First-principles data

Within r2SCAN, La2GaAl7 (P4mm, no. 99) is found to have an absorptive part of the interband relative permittivity at 3 eV of 22 and an absorptive part of the interband relative permittivity at 5 eV of 7.2.
Nb2Ru5Ge (Pbam, no. 55) was studied in r2SCAN, where its absorptive part of the interband relative permittivity at 3 eV equals 38 and its absorptive part of the interband relative permittivity at 5 eV equals 13.
Within r2SCAN, BiSc6Se2S3 (C2/m, no. 12) is found to have an absorptive part of the interband relative permittivity at 3 eV of 6.5 and an absorptive part of the interband relative permittivity at 5 eV of 6.6.
Within r2SCAN+rVV10, BiScS2 (P3m1, no. 156) is found to have an absorptive part of the interband relative permittivity at 3 eV of 11 and an absorptive part of the interband relative permittivity at 5 eV of 6.3.
Within r2SCAN, Li2CaAl2Ge2 (R-3m, no. 166) is found to have an absorptive part of the interband relative permittivity at 0.5 eV of 1.0, an absorptive part of the interband relative permittivity at 0.75 eV of 0.68, an absorptive part of the interband relative permittivity at 1 eV of 7.0, an absorptive part of the interband relative permittivity at 1.25 eV of 11, an absorptive part of the interband relative permittivity at 1.5 eV of 12 and an absorptive part of the interband relative permittivity at 2 eV of 16.
Within r2SCAN, Y2PtSi3 (P6/mmm, no. 191) is found to have an absorptive part of the interband relative permittivity at 0.5 eV of 22, an absorptive part of the interband relative permittivity at 0.75 eV of 12, an absorptive part of the interband relative permittivity at 1 eV of 13, an absorptive part of the interband relative permittivity at 1.25 eV of 15, an absorptive part of the interband relative permittivity at 1.5 eV of 18 and an absorptive part of the interband relative permittivity at 2 eV of 24.
Within r2SCAN, LaZrS3 (Cmcm, no. 63) is found to have an absorptive part of the interband relative permittivity at 3 eV of 3.3 and an absorptive part of the interband relative permittivity at 5 eV of 7.0.
hcp Eu (P63/mmc) was studied in r2SCAN, where its absorptive part of the interband relative permittivity at 3 eV equals 6.9 and its absorptive part of the interband relative permittivity at 5 eV equals 2.0.
Co3GaAl2 (P4/mmm, no. 123) was studied in r2SCAN, where its absorptive part of the interband relative permittivity at 0.5 eV equals 24, its absorptive part of the interband relative permittivity at 0.75 eV equals 22, its absorptive part of the interband relative permittivity at 1 eV equals 22, its absorptive part of the interband relative permittivity at 1.25 eV equals 22, its absorptive part of the interband relative permittivity at 1.5 eV equals 19 and its absorptive part of the interband relative permittivity at 2 eV equals 20.
Within r2SCAN, Hf3CoTe (P21/m, no. 11) is found to have an absorptive part of the interband relative permittivity at 3 eV of 14 and an absorptive part of the interband relative permittivity at 5 eV of 11.
Within r2SCAN, YCuP2 (P4/nmm, no. 129) is found to have an absorptive part of the interband relative permittivity at 0.5 eV of 21, an absorptive part of the interband relative permittivity at 0.75 eV of 21, an absorptive part of the interband relative permittivity at 1 eV of 12, an absorptive part of the interband relative permittivity at 1.25 eV of 10, an absorptive part of the interband relative permittivity at 1.5 eV of 12 and an absorptive part of the interband relative permittivity at 2 eV of 11.
Mg3NiIn (C2/m) was studied in r2SCAN, where its absorptive part of the interband relative permittivity at 0.5 eV equals 71, its absorptive part of the interband relative permittivity at 0.75 eV equals 54, its absorptive part of the interband relative permittivity at 1 eV equals 43, its absorptive part of the interband relative permittivity at 1.25 eV equals 38, its absorptive part of the interband relative permittivity at 1.5 eV equals 30 and its absorptive part of the interband relative permittivity at 2 eV equals 19.
Within r2SCAN, Cu15Zn (P4/mmm, no. 123) is found to have an absorptive part of the interband relative permittivity at 0.5 eV of 28, an absorptive part of the interband relative permittivity at 0.75 eV of 7.7, an absorptive part of the interband relative permittivity at 1 eV of 3.4, an absorptive part of the interband relative permittivity at 1.25 eV of 1.8, an absorptive part of the interband relative permittivity at 1.5 eV of 1.1 and an absorptive part of the interband relative permittivity at 2 eV of 6.6.
Within r2SCAN, Y3Ag2Ga4 (C2/m) is found to have an absorptive part of the interband relative permittivity at 0.5 eV of 36, an absorptive part of the interband relative permittivity at 0.75 eV of 24, an absorptive part of the interband relative permittivity at 1 eV of 25, an absorptive part of the interband relative permittivity at 1.25 eV of 40, an absorptive part of the interband relative permittivity at 1.5 eV of 28 and an absorptive part of the interband relative permittivity at 2 eV of 16.
Within r2SCAN, V2CrB2 (P4/mbm, no. 127) is found to have an absorptive part of the interband relative permittivity at 0.5 eV of 60, an absorptive part of the interband relative permittivity at 0.75 eV of 57, an absorptive part of the interband relative permittivity at 1 eV of 52, an absorptive part of the interband relative permittivity at 1.25 eV of 41, an absorptive part of the interband relative permittivity at 1.5 eV of 31 and an absorptive part of the interband relative permittivity at 2 eV of 25.
Cu2Ge (I4/mmm, no. 139) was studied in r2SCAN, where its absorptive part of the interband relative permittivity at 3 eV equals 14 and its absorptive part of the interband relative permittivity at 5 eV equals 8.6.
Pd12In3Ge (P4/mmm) was studied in r2SCAN, where its absorptive part of the interband relative permittivity at 0.5 eV equals 63, its absorptive part of the interband relative permittivity at 0.75 eV equals 35, its absorptive part of the interband relative permittivity at 1 eV equals 25, its absorptive part of the interband relative permittivity at 1.25 eV equals 27, its absorptive part of the interband relative permittivity at 1.5 eV equals 41 and its absorptive part of the interband relative permittivity at 2 eV equals 29.
BaCaCu2As2 (P-3m1) was studied in r2SCAN, where its absorptive part of the interband relative permittivity at 0.5 eV equals 0.17, its absorptive part of the interband relative permittivity at 0.75 eV equals 0.08, its absorptive part of the interband relative permittivity at 1 eV equals 0.15, its absorptive part of the interband relative permittivity at 1.25 eV equals 2.6, its absorptive part of the interband relative permittivity at 1.5 eV equals 5.4 and its absorptive part of the interband relative permittivity at 2 eV equals 15.
HfZn2Al (P4/mmm) was studied in r2SCAN, where its absorptive part of the interband relative permittivity at 3 eV equals 15 and its absorptive part of the interband relative permittivity at 5 eV equals 12.
ScV2O4 (I41/amd) was studied in r2SCAN+U, where its absorptive part of the interband relative permittivity at 0.5 eV equals 0.07, its absorptive part of the interband relative permittivity at 0.75 eV equals 0.03, its absorptive part of the interband relative permittivity at 1 eV equals 0.40, its absorptive part of the interband relative permittivity at 1.25 eV equals 0.22, its absorptive part of the interband relative permittivity at 1.5 eV equals 0.10 and its absorptive part of the interband relative permittivity at 2 eV equals 0.05.
PtGeTe4 (C2/m, no. 12) was studied in r2SCAN+rVV10, where its absorptive part of the interband relative permittivity at 0.5 eV equals 39, its absorptive part of the interband relative permittivity at 0.75 eV equals 58, its absorptive part of the interband relative permittivity at 1 eV equals 54, its absorptive part of the interband relative permittivity at 1.25 eV equals 50, its absorptive part of the interband relative permittivity at 1.5 eV equals 38 and its absorptive part of the interband relative permittivity at 2 eV equals 28.
W3Fe (Cmmm, no. 65) was studied in r2SCAN, where its absorptive part of the interband relative permittivity at 3 eV equals 19 and its absorptive part of the interband relative permittivity at 5 eV equals 18.
CaAg7Ga5 (Imm2) was studied in r2SCAN, where its absorptive part of the interband relative permittivity at 3 eV equals 8.4 and its absorptive part of the interband relative permittivity at 5 eV equals 4.3.
Mg14ZnIn (P4/mmm, no. 123) was studied in r2SCAN, where its absorptive part of the interband relative permittivity at 3 eV equals 2.9 and its absorptive part of the interband relative permittivity at 5 eV equals 0.61.